Simulation summary

non-crystalline Sb<sub>43</sub>Te<sub>57</sub> by r2SCAN+rVV10 (remark: a learned potential made the glass) → harmonic phonon specific heat at 500 K 0.198 J g⁻¹ K⁻¹, harmonic phonon specific heat at 600 K 0.198 J g⁻¹ K⁻¹